{"compound": "MgSnO2", "space_group": "Imma", "system": "Imm2 order", "method": "DFT-PBE", "mass density [g/cm3]": 4.024, "average nearest-neighbor distance ⟨d_NN⟩ [Å]": 2.065}
{"compound": "cubic Sr₂InVO₆", "space_group": "Fm-3m, cubic", "method": "DFT-PBEsol", "average volume per atom [Å3/atom]": 12.6}
{"compound": "trigonal ordered In₀.₇₅Al₀.₂₅N", "space_group": "P3m1, trigonal", "method": "HSE03", "calculated direct band gap [eV]": 0.960}
{"compound": "ordered GeS₀.₅Se₀.₅", "system": "ultrathin sheet", "method": "HSE06@PBE", "EA [eV]": 3.13}